MoOBr4(ads) → MoOBr3(ads) + Br(ads) on the Mo(111) surface was studied in harmonic transition-state theory on optB88-vdW//rev-vdW-DF2 (remark: the same calculation in rev-vdW-DF2 missed its lab check on barriers; no saddle, as the path falls straight to the products; a reactant or product has no intact minimum; further bonds break past the saddle), where its log10 of the backward rate constant in site⁻¹ s⁻¹ at 300 °C and unit coverages equals 9.0. Within harmonic transition-state theory on r2SCAN+rVV10//rev-vdW-DF2, the reaction SiICH2CHCH2* → CH2CHCH2* + SiI* on Ni-terminated δ-Ni2Si(100) (axes b < a < c) (remark: the same calculation in rev-vdW-DF2 missed its lab check on barriers; a bond is so stretched that an adsorbate may be little more than its pieces; the saddle has no imaginary mode on a rigid slab; an earlier saddle may be higher) is found to have a log10 of the backward rate constant in site⁻¹ s⁻¹ at 300 °C and unit coverages of 5.7. CH3* → CH2* + H* on the Si-terminated TaSi2(10-12) surface was studied in harmonic transition-state theory on rev-vdW-DF2 (remark: this method missed its lab check on barriers; the surface itself rearranges), where its log10 of the backward rate constant in site⁻¹ s⁻¹ at 300 °C and unit coverages equals 7.9. the step Nb(CH3)2* + H* → Nb(CH3)* + CH4* on NbSi2(10-12) with Si termination was studied in harmonic transition-state theory on rev-vdW-DF2 (remark: this method missed its lab check on barriers; the surface itself rearranges; the saddle is only one stage's, and another may be higher; the path may not begin at the reactant's pose; DFT didn't follow the whole path), where its log10 of the backward rate constant in site⁻¹ s⁻¹ at 300 °C and unit coverages equals 1.7. the reaction WO2Cl2* + B* → WO2Cl* + BCl* on the W(110) surface was studied in harmonic transition-state theory on optB88-vdW//rev-vdW-DF2 (remark: the same calculation in rev-vdW-DF2 missed its lab check on barriers), where its log10 of the backward rate constant in site⁻¹ s⁻¹ at 300 °C and unit coverages equals 6.5. Within harmonic transition-state theory on RPBE//rev-vdW-DF2, the reaction TiI4* + H* → TiI3* + HI* on N/Ti-terminated TiN(100) (remark: a lower path, on which other bonds change too, may exist; DFT didn't follow the whole path) is found to have a log10 of the backward rate constant in site⁻¹ s⁻¹ at 300 °C and unit coverages of 9.4. the reaction hfac* + CH3CH2OH* → Hhfac* + CH3CH2O* on Cu(111) (Hhfac: hexafluoroacetylacetone (enol), hfac: hexafluoroacetylacetonate) was studied in harmonic transition-state theory on r2SCAN+rVV10//rev-vdW-DF2 (remark: the same calculation in rev-vdW-DF2 missed its lab check on barriers), where its log10 of the backward rate constant in site⁻¹ s⁻¹ at 300 °C and unit coverages equals 12.7. the dissociation of adsorbed RuI into adsorbed Ru and I on Ru(0001) was studied in harmonic transition-state theory on RPBE//rev-vdW-DF2 (remark: an earlier saddle may be higher), where its log10 of the backward rate constant in site⁻¹ s⁻¹ at 300 °C and unit coverages equals 8.0. Within harmonic transition-state theory on optB88-vdW//rev-vdW-DF2, the surface dissociation step AlFI* + * → AlF* + I* on Al/Rh-terminated RhAl(110) (remark: the same calculation in rev-vdW-DF2 missed its lab check on barriers; DFT didn't follow the whole path) is found to have a log10 of the backward rate constant in site⁻¹ s⁻¹ at 300 °C and unit coverages of 7.1. Within harmonic transition-state theory on RPBE//rev-vdW-DF2, the dissociation of adsorbed SiI2 into adsorbed SiI and adsorbed I on the Si-terminated (021) surface of C49-TiSi2 (indexed with a < c < b) (remark: the saddle has no imaginary mode on a rigid slab) is found to have a log10 of the backward rate constant in site⁻¹ s⁻¹ at 300 °C and unit coverages of 3.8 and a log10 of the probability of reaction per surface impingement from the gas at 300 °C of 0.0. Within harmonic transition-state theory on r2SCAN+rVV10//rev-vdW-DF2, Al(N(CH3)2)3* + RuCl4* → Al(N(CH3)2)3Cl* + RuCl3* on the Al-terminated RuAl(100) surface (remark: the same calculation in rev-vdW-DF2 missed its lab check on barriers; a bond is so stretched that an adsorbate may be little more than its pieces; the barrier may be too low, as DFT didn't follow the whole path; only an estimate, as no saddle converged) is found to have a log10 of the backward rate constant in site⁻¹ s⁻¹ at 300 °C and unit coverages of 7.2. the surface reaction NiCl2(ads) + Al(ads) → AlCl(ads) + NiCl(ads) on Al/Ni-terminated NiAl(110) was studied in harmonic transition-state theory on RPBE//rev-vdW-DF2 (remark: a lower minimum than the products' lies just after the saddle), where its log10 of the backward rate constant in site⁻¹ s⁻¹ at 300 °C and unit coverages equals 1.0. Within harmonic transition-state theory on RPBE//rev-vdW-DF2, the reaction SiH2Cl2* → SiHCl2* + H* on Ni/Si-terminated NiSi(111) precovered with 2.6 Si per nm² (1.16 nm² cell) is found to have a log10 of the backward rate constant in site⁻¹ s⁻¹ at 300 °C and unit coverages of 1.6 and a log10 of the probability of reaction per surface impingement from the gas at 300 °C of -10.4. Within harmonic transition-state theory on RPBE//rev-vdW-DF2, the reaction SiHI3* → SiHI2* + I* on Si-terminated ZrSi2(021) (axes c < a < b) (remark: no saddle, as the path falls straight to the products) is found to have a log10 of the backward rate constant in site⁻¹ s⁻¹ at 300 °C and unit coverages of -3.5 and a log10 of the probability of reaction per surface impingement from the gas at 300 °C of -10.3. chlorine-assisted abstraction N2H4* + Cl* → NH2NH* + HCl* on Rh(111) precovered with 4.0 Cl per nm² (simulation cell of 1.01 nm² in the surface plane) was studied in harmonic transition-state theory on r2SCAN+rVV10//rev-vdW-DF2 (remark: the same calculation in rev-vdW-DF2 missed its lab check on clean surfaces' barriers; an adsorbed state may be short-lived; the slab's lower magnetic state isn't used), where its log10 of the backward rate constant in site⁻¹ s⁻¹ at 300 °C and unit coverages equals 10.9. the CN(a) → C(a) + N(a) step on a NiSi2(111) slab with Si termination was studied in harmonic transition-state theory on r2SCAN+rVV10//rev-vdW-DF2 (remark: the same calculation in rev-vdW-DF2 missed its lab check on barriers; the surface itself rearranges; a lower minimum than the products' lies just after the saddle; a much lower path may exist), where its log10 of the backward rate constant in site⁻¹ s⁻¹ at 300 °C and unit coverages equals 7.7.